First-principles data

bare Cu(111), reaction MoCl5 → MoCl4* + Cl* at a full inhibitor layer of acetic acid (bound by AcOH → C2H3O2* + ½ H2; 6.7 per nm²), less one molecule per cell,, 1.48 nm² cell; r²SCAN+rVV10 (remark: the inhibitors move aside, over an unknown barrier); Bader charge of the reacting Cu atom at the transition state 0.18 e; Bader charge of the reacting Mo atom at the transition state 1.90 e; Bader charge of the reacting Cl atom at the transition state -0.56 e
hydroxylated β-Ga2O3(010) with 5.8 terminal and 5.8 bridging OH/nm², reaction (O)2GaEt* + H2O → (O)2Ga(OH)* + C2H6 (co-reactant's ligand exchange; following O-H* + GaEt3 → O-GaEt2* + C2H6 and then O-H* + O-GaEt2* → (O)2GaEt* + C2H6; the grafted Ga is bonded to two O and two OH of the surface), 1.37 nm² simulation cell; HSE06-D3(BJ)//r²SCAN+rVV10 (remark: r2SCAN+rVV10 missed its lab check on barriers; a higher saddle may lie on the way; the barrier may be largely the molecule's release from another site); activation barrier (from the adsorbed state) 1.46 eV; transition-state energy (relative to the separated reactants) 0.40 eV; reverse barrier (from the adsorbed products) 1.15 eV